Simulation summary

[rev-vdW-DF2] NbPd6Cu [P4/mmm], neutral Pd vacancy (next to 4 Nb and 8 Pd), 32-atom cell: density of states within about 0.4 eV of the Fermi level = 0.728 states/eV per atom